Formula; Case; Theory; Remark; ΔE_seg (bulk Cu substitutional reference, negative = exothermic segregation) [eV]
F at the Σ11 (113)[1-10] symmetric tilt grain boundary in fcc Cu; substituting on the most open Cu site, one solute atom per 0.85 nm²; r2SCAN meta-GGA; this method missed its lab check; -0.18